* 3C-silicon carbide, Co-on-C substitution (CoC), charge state +2, 1 unpaired electron, off-center Co, resembling a vacancy-interstitial pair: PBEsol (partly with r²SCAN force constants) + T-matrix (remark: not checked against measurements; the defect's scattering is probably a little low; a charged defect's resonance can depend on the cell's size; leaves out scattering by the defect's spin or reorientation; from a small supercell, whose images affect the defect strongly; the force constants are rough; sensitive to a small gap between the defect's levels) lowest resonant phonon-scattering frequency (sharp or broad, from the scattering phase shifts) 3.7 THz